{"compound": "Mo(110)/w-Al0.67Sc0.33N(0001)/Mo(110) capacitor in short circuit", "system": "6 cation planes thick, ordered alloy with zigzag chains of the rarer cation, bcc Mo strained to fit the film, abrupt single-domain model, planes counted from the interface that the polarization points away from", "method": "r2SCAN+rVV10", "remark": "not checked against measurements", "cation ⟨q_Bader⟩ in cation layer 1 [e]": 2.18, "cation ⟨q_Bader⟩ in cation layer 2 [e]": 2.23, "cation ⟨q_Bader⟩ in cation layer 3 [e]": 2.23, "cation ⟨q_Bader⟩ in cation layer 4 [e]": 2.22, "cation ⟨q_Bader⟩ in cation layer 5 [e]": 2.22, "cation ⟨q_Bader⟩ in cation layer 6 [e]": 2.03}
{"compound": "HF on OH/H-terminated AlN(10-10), one OH per top Al and one H per top N", "system": "molecular adsorption, coverage 1.08 nm⁻²", "method": "r2SCAN+rVV10", "remark": "not checked against measurements; the surface is metastable, as it has a lower form", "Ead (negative values indicate attraction to the surface) [eV]": -0.80}
{"compound": "clean W(100)", "system": "one impact of a neutral 8 eV He atom, incident along the normal, on a line that passes 0.90 Å from W at the top and 1.31 Å from W 1.5 Å below the top, slab at 0 K, at the moment of the greatest force on the projectile", "method": "RPBE on r2SCAN geometries", "remark": "not checked against measurements; one trajectory, not a mean", "potential energy with respect to the substrate at rest and the projectile at infinite separation [eV]": 6.13}
{"compound": "a-InGaZnO4 (low density, 4.75 g/cc)", "system": "O atom (bonded to 2 Ga and 2 Zn; to 1 In, 2 Ga and 1 Zn without the defect; 3.28 Å from the defect) at interstitial H (charge -1; as H on metal; nearest metals In at 1.8 Å, Ga at 2.7 Å, Zn at 2.8 Å, Ga at 3.1 Å and In at 3.3 Å)", "method": "DFT (r2SCAN)", "remark": "such values missed their lab check; a learned potential made the glass; usually not the lowest form at this charge; the sign means little, as η is near 1", "electric quadrupole coupling constant C_Q of the O-17 nucleus [MHz]": 3.17, "EFG tensor asymmetry": 0.94}